Calculated properties

Within r²SCAN, Nb3C3Sb (I4/mmm) is found to have a formation energy from the elements of -0.50 eV per atom. Within r²SCAN, CuSiP2 (I-42d, No. 122) is found to have a formation energy from the elements of -0.17 eV per atom. Ti2Mo3Al5 (Cmmm, No. 65) was studied in r²SCAN, where its formation energy from the elements equals -0.23 eV per atom. CoGaGe2 (P3m1, No. 156) was studied in r²SCAN, where its formation energy from the elements equals -0.04 eV per atom. CaCoCrVSe6 (P1, No. 1) was studied in r²SCAN, where its formation energy from the elements equals -0.95 eV per atom. RuWO5 (C2/m) was studied in r2SCAN+rVV10, where its formation energy from the elements equals -1.51 eV per atom. Within r2SCAN+rVV10, AuNbS2 (R-3m, No. 166) (no spin) is found to have a formation energy from the elements of -0.83 eV per atom. CuCrTiO4 (C2221, No. 20) was studied in r2SCAN+U, where its formation energy from the elements equals -2.16 eV per atom. Within r2SCAN+U+rVV10, CoTa2O7 (C222, No. 21) is found to have a formation energy from the elements of -2.44 eV per atom. Within r2SCAN+rVV10, ScSbF6 (P21, No. 4) is found to have a formation energy from the elements of -3.38 eV per atom. CoNi4Be5 (R-3m, No. 166) was studied in r²SCAN, where its formation energy from the elements equals -0.43 eV per atom. Zr2MoN3 (Cmcm, No. 63) was studied in r²SCAN, where its formation energy from the elements equals -1.41 eV per atom. Within r²SCAN, Y2ZnRuO6 (Pbcm, No. 57) is found to have a formation energy from the elements of -2.60 eV per atom. Within r2SCAN+rVV10, NbO(SeO3)F (P1, No. 1) is found to have a formation energy from the elements of -2.11 eV per atom. Within r²SCAN, Ti2Si5 (Cmcm, No. 63) is found to have a formation energy from the elements of -0.28 eV per atom. K4FeTe3 (C2/c) was studied in r²SCAN, where its formation energy from the elements equals -0.96 eV per atom.